| Formula | Space group | Method | Result |
|---|---|---|---|
| CoNiV2 | I4/mmm, No. 139 | OFR2 | net moment 0.00 μB/atom |
| Y2Sc4Si6O21 | C2/m | fully quasi-harmonic phonons in HSE06 (with r2SCAN's k-mesh correction) | mean linear thermal expansion at 300 K in the full quasi-harmonic approximation by HSE06 2.8 10⁻⁶/K |
| PdPtSe2(100) slab | P42/m, No. 84 | r2SCAN | surface energy 0.84 J/m2 |
| B6CuMoNb5Ni | Cm, No. 8 | r2SCAN | net moment 0.00 μB/atom |
| Sb2Se | P-3m1, No. 164 | r2SCAN+rVV10 | net moment 0.00 μB/atom |
| Ba3Y4O9 | R-3c | DD-RSH-CAM with spin-orbit coupling | theoretical excess of the least direct gap over the band gap by DD-RSH-CAM 0.12 eV |
| LiPd2Sn | Fm-3m, No. 225 | r2SCAN | width of the hyperbolic range of photon energy 0.00 eV; chroma C* 24; lightness L* 79; redness a* 8; yellowness b* 22; least plasma energy over polarisations 7.62 eV |
| Cd2Li14Mg4Si7Te28Zn | Cm, No. 8 | HSE06 | theoretical band gap 2.10 eV |
| BiO2Sc2 | I4/mmm, No. 139 | r2SCAN | net moment 0.00 μB/atom |
| Al2Au3CuGa2Te8 | P2/m, No. 10 | r2SCAN | energy of formation -0.32 eV/atom |
| Fe2CrTi2O8 | Pc | r2SCAN+U with the gap of HSE06, with independent particles | film's extinction coefficient k at 193 nm 1.33; film's refractive index n at 193 nm 2.17 |
| orthorhombic Ca2Si | Pnma, No. 62 | r2SCAN | net moment 0.00 μB/atom |